DFT results

Crystal	Space group	expt.	Functional	Result
YAcUO6	P3m1	-	r2SCAN	density 8.49 g/cm³; energy above competing phases 36 meV/atom; cohesive energy 7.00 eV/atom
Mn2Ba2O5	Pbam, no. 55	-	r²SCAN+U	density 6.07 g/cm³
ordered CrTe0.5Se0.5	P4/mmm, no. 123	-	r2SCAN	density 6.01 g/cm³; energy above competing phases 92 meV/atom; cohesive energy 3.41 eV/atom; states at Fermi level 0.38 per eV per atom
Ga4Ni3	P4/mmm, no. 123	-	PBE	density 7.89 g/cm³; energy above competing phases 65 meV/atom; cohesive energy 3.88 eV/atom; states at Fermi level 0.46 per eV per atom
RbTaO3	Pm-3m	-	r2SCAN	density 7.96 g/cm³; energy above competing phases 24 meV/atom; cohesive energy 6.28 eV/atom
Pd2Pb2Ge	Pnnm	-	r²SCAN+rVV10	density 11.05 g/cm³; energy above competing phases 29 meV/atom; cohesive energy 4.13 eV/atom; states at Fermi level 0.42 per eV per atom
Ti3SnB	Pm-3m	-	r²SCAN+rVV10	density 5.73 g/cm³; energy above competing phases 65 meV/atom; cohesive energy 5.45 eV/atom; states at Fermi level 0.63 per eV per atom
NiP	P6_3/mmc, no. 194	-	r2SCAN	density 6.05 g/cm³; cohesive energy 4.44 eV/atom; states at Fermi level 0.339 per eV per atom
layered Cs3Sb2I9	-	-	r²SCAN+rVV10	density 4.69 g/cm³; energy above competing phases -46 meV/atom; cohesive energy 2.53 eV/atom
NbOCl2	C2	-	r²SCAN+rVV10	density 3.71 g/cm³; energy above competing phases -37 meV/atom; cohesive energy 5.19 eV/atom
ThOSe	P4/nmm	density = 9.61 g/cm³ (PbFCl type, directly measured density)	r2SCAN	density 9.42 g/cm³; energy above competing phases -98 meV/atom; cohesive energy 6.99 eV/atom
PbTiO4	P2/c	-	r²SCAN+rVV10	density 7.52 g/cm³; energy above competing phases 3 meV/atom; cohesive energy 5.44 eV/atom
211 MAX phase AlTa2C	-	density = 11.82 g/cm³	r2SCAN	density 11.67 g/cm³; energy above competing phases 5 meV/atom; cohesive energy 7.37 eV/atom; states at Fermi level 0.31 per eV per atom
Sc2Ra2O5	Pbam, no. 55	-	r2SCAN	density 6.97 g/cm³; energy above competing phases 21 meV/atom; cohesive energy 6.11 eV/atom
NaInP2O7	P21/c	-	r2SCAN	density 3.70 g/cm³; energy above competing phases -24 meV/atom; cohesive energy 5.10 eV/atom
RbPaO3	Pm-3m	-	r²SCAN+rVV10	density 7.26 g/cm³; energy above competing phases -160 meV/atom; cohesive energy 6.64 eV/atom